Computed values

Q: What does DFT-LDA give for SnCu$_2$Rh (C2/m, monoclinic)?
A: The density of states within about 0.4 eV of the Fermi level is 0.459 states/eV per atom.